DFT results

formula & space group & system & functional & remark & spin-up minus spin-down electron count in the atom's Voronoi cell [electrons] \\
\hline
diamond cubic Si & #227 & substitutional nitrogen impurity adjacent to a substitutional platinum impurity, charge 0, spin 1/2, about C1 symmetry, nucleus: Si with 4 Si at 2.35 to 2.38 Å, 3.81 Å from the atom with the most spin & r2SCAN on HSE06 geometries & this charge is never the stable one & 0.038 \\